Calculated properties

Calculations on Pd$_\text{Zn}^{0}$ (next to 2 Pd and 10 Zn) in Zn$_{7}$Pd (Fm$\bar{3}$m, No. 225) (Pd-rich case, periodic cell with 32 atoms) with HSE06 (remark: doubtful: it includes the strain energy of another functional's geometry) yield an E$_{form}$ of -1.98 eV.

Calculations on a neutral Ba vacancy (13-fold site) in Ba3SnO (Imma) (30-atom cell, from the pure elements) with HSE06 (remark: doubtful: it includes the strain energy of another functional's geometry) yield an E$_{form}$ of 2.02 eV.

Calculations on a neutral In vacancy (site 1 of 2) in InGaAlSb3 (Pm) (48-atom cell, from the pure elements) with r2SCAN (remark: doubtful) yield an E$_{form}$ of 2.16 eV.

With PET-OMat-S (machine-learned potential), we obtain for V$_\text{Sc}^{0}$ in Ni$_{2}$ZrSc (Fm$\bar{3}$m, No. 225) (32-site supercell, all Δμ = 0 relative to the elemental phases) an E$_{form}$ of 2.13 eV.

With LDA, we obtain for Al$_\text{Ag}^{0}$ in Al$_{2}$AgTi (I$\bar{4}$m2, No. 119) (36-site supercell, all Δμ = 0 relative to the elemental phases) (remark: doubtful: it includes the strain energy of another functional's geometry) an E$_{form}$ of -0.82 eV.

Calculations on V$_\text{Au}^{0}$ (site 2 of 3) in Au$_{5}$Ta (P4/mmm, No. 123) (Au-rich case, periodic cell with 24 atoms) with r2SCAN yield an E$_{form}$ of 0.65 eV.

With PBEsol, we obtain for a neutral Au-on-Mg antisite (site 2 of 5) in Mg12AuIn3 (P4/mmm) (32-atom cell, from the pure elements) an E$_{form}$ of -0.73 eV.

Calculations on V$_\text{Sn}^{0}$ (site 2 of 2) in Pt$_{2}$Sn$_{2}$S$_{3}$Se$_{5}$ (P3m1, No. 156) (48-site supercell, all Δμ = 0 relative to the elemental phases) with HSE06 (remark: doubtful: it includes the strain energy of another functional's geometry) yield an E$_{form}$ of 4.59 eV.